DFT results

Pd3Zn4 (space group I4/mmm) / a learned potential / height above the crystal of the lowest other structure that a search finds, as a learned potential, and not DFT, relaxes both -5 meV per atom
Na2MnP (space group P4/nmm) / a learned potential / height above the crystal of the lowest other structure that a search finds, as a learned potential, and not DFT, relaxes both 68 meV per atom
Y2PtTl (space group Fm-3m) / a learned potential / height above the crystal of the lowest other structure that a search finds, as a learned potential, and not DFT, relaxes both -107 meV per atom